Crystal, Case, Functional, Remark, Result
[In(H2O)6]³⁺ + CH4N2S ⇌ [In(CH4N2S)(H2O)5]³⁺ + H2O in water, "ligand, in any protonation state: thiourea", ωB97M-V/SMD//B3LYP-D4 with no outer waters, this method missed its lab check; the method's mean absolute error on like measurements is 8.1 log units, log10 of the stability constant at 25 °C 2.2; standard Gibbs free energy of reaction at 25 °C -12.4 kJ/mol
reaction [Sr(H2O)9]²⁺ + HPO4²⁻ ⇌ [Sr(HPO4)(H2O)7] + 2 H2O in aqueous solution, "ligand, in any protonation state: phosphate", ωB97M-V/C-PCM//B3LYP-D4 with no outer waters, the same calculation in ωB97M-V/SMD missed its lab check, log10 of the stability constant at 25 °C 14.2